Simulation summary

r2SCAN+rVV10 run on bare Rh(111), reaction AlHMe2 → AlMe2* + H* (dissociative adsorption), 0.99 nm² cell (remark: r2SCAN+rVV10's magnetism here may be an artefact; the saddle covers only a later part of the step) finished: QTAIM (Bader) charge of the reacting Rh atom at the transition state = -0.46 e, QTAIM (Bader) charge of the reacting Al atom at the transition state = 2.22 e, QTAIM (Bader) charge of the reacting H atom at the transition state = -0.14 e